DFT results

Task: estimate the r2SCAN result for Cu2Co (space group Fm-3m, #225) (remark: doubtful: it includes the strain energy of another functional's geometry).
Answer: energy of formation 0.61 eV per atom

Q: What does optB88-vdW give for rock-salt MgS (space group Fm-3m) (+3.6% shear strain between [001] and [110]) (remark: doubtful)?
A: The mean electron mass is 0.35 electron masses.